Computed values

Q: What does RPBE//r²SCAN+rVV10 give for the reaction F(g) → F(surface) on diamond (100) surface, initially bare with (2×1) symmetric dimers, with 11.9 × 10¹⁴ F atoms/cm² adsorbed (in-plane supercell area: 1.01 nm2) (remark: r2SCAN+rVV10 missed its lab check on metals; r2SCAN+rVV10's magnetism here may be an artefact)?
A: The mean differential reaction energy over the range from zero to this coverage is -4.31 eV.